Q: What does PBE give for tetragonal PbTiO3 in P4mm?
A: The energy relative to the I4/m structure is -4.67 meV/atom.

Q: What does LDA give for Sr2CdWO6 in Pmmn (remark: doubtful: it includes the strain energy of another functional's geometry)?
A: The energy relative to the I4/m structure is 63.11 meV/atom.

Task: estimate the PBE result for niobium pentachloride (NbCl5) in Cmcm (remark: doubtful: it includes the strain energy of another functional's geometry).
Answer: energy relative to the I4/m structure 349.7 meV/atom